DFT results

MoW2Si5Ge in C2 by LAK (remark: doubtful: it includes the strain energy of another functional's geometry) => ΔH_mix relative to W2MoSi6 (C222) and W2MoGe6 (C222) 14.76 meV atom⁻¹
MoW2Si3Ge3 in C2 by PBEsol => ΔH_mix relative to W2MoSi6 (C222) and W2MoGe6 (C222) 33.40 meV atom⁻¹